r²SCAN gives Er2In2S (space group R-3m) a near-Fermi-level density of states (DOS, window half-width ≈ 0.2 eV) of 2.300 states/eV per atom, an electron spin polarization in an energy window around EF of -72.83 % and a maximum local spin moment of 2.576 Bohr magnetons.